Calculated properties

We ran DFT-r2SCAN on LaAu2Si2 (lanthanum gold silicide) (#139) and found that its permittivity at 633 nm (ε1) is 7.3 and its permittivity at 633 nm (ε2) is 19.

When La6AsP2Te3 (C2/m) is calculated with r2SCAN+rVV10, the permittivity at 633 nm (ε1) is 6.7 and the permittivity at 633 nm (ε2) is 1.5.

When intermetallic HfTiMoPt (#216) is calculated with DFT-r2SCAN, the permittivity at 633 nm (ε1) is 1.8 and the permittivity at 633 nm (ε2) is 27.

When Sr2BiF2 (strontium bismuth fluoride) (#139) is calculated with DFT-r2SCAN, the permittivity at 633 nm (ε1) is -0.45 and the permittivity at 633 nm (ε2) is 0.28.

We ran DFT-r2SCAN on Hf2ZrNi4Ge4 (hafnium zirconium nickel germanide) (#71) and found that its permittivity at 633 nm (ε1) is 7.2 and its permittivity at 633 nm (ε2) is 20.

We ran DFT-r2SCAN on intermetallic SrAcPt2 (#38) and found that its permittivity at 633 nm (ε1) is 5.6 and its permittivity at 633 nm (ε2) is 15.

We ran DFT-r2SCAN on TiTaMoCo (F-43m) and found that its permittivity at 633 nm (ε1) is 9.5 and its permittivity at 633 nm (ε2) is 31.

When Nb5Si4 (niobium silicide) (#193) is calculated with DFT-r2SCAN, the permittivity at 633 nm (ε1) is -1.7 and the permittivity at 633 nm (ε2) is 20.